Computed values

| compound | space group | functional | result |
|---|---|---|---|
| LaPd2Ag3 | P6/mmm | r²SCAN | density 9.413 g/cm^3; nearest-neighbor distance averaged over all atoms 2.821 Å; lattice constant a 5.457 Å; cell parameter along the c axis 4.621 Å; average distance from the Pd site to its 12 nearest neighbors 2.973 Å |
| Au2TiAl | Fm-3m | GGA-PBEsol | density 12.01 g/cm^3; nearest-neighbor distance averaged over all atoms 2.761 Å; lattice constant a 6.377 Å; average distance from the Au site to its 8 nearest neighbors 2.761 Å |